Computed values

La4Te3S (R-3m), (11-20) surface, 10.9 Å film; r²SCAN; mean density of states in a window of roughly ±0.2 eV centred on EF 0.768 states/eV per atom
intermetallic RhCo2Ni2Al5 (No. 123); PBEsol+SOC; mean density of states in a window of roughly ±0.2 eV centred on EF 0.493 states/eV per atom; max. atomic spin moment ms 0.130 μB; largest single-atom μ_orb (magnitude) 0.005 μB
scandium tin telluride (Sc5SnTe5) (No. 12), (100) surface plane, 12.2 Å film; BEEF-vdW; mean density of states in a window of roughly ±0.2 eV centred on EF 0.440 states/eV per atom
intermetallic CaAuGa (No. 12); r²SCAN+SOC; mean density of states in a window of roughly ±0.2 eV centred on EF 0.438 states/eV per atom